Simulation summary

At the r2SCAN meta-GGA level, ordered InSn0.5Ge0.5Te2 [P2/m] shows a lowest optical phonon at the zone centre (negative if imaginary) of 22.33 cm⁻¹.

At the DFT (PBEsol) level, Sr2AgCd [Amm2] (lattice fixed to that of Sr2AgZn) shows a lowest optical phonon at the zone centre (negative if imaginary) of 69.00 cm⁻¹.